Simulation summary

Formula; Symmetry; Method; Computed energy gap [eV]
Na2MgSnTe4; I-4, tetragonal; HSE06 hybrid DFT; 1.9